Calculated properties

## NbIrPb (F-43m)
GGA-PBEsol results
remark: doubtful
static dielectric constant: 34.3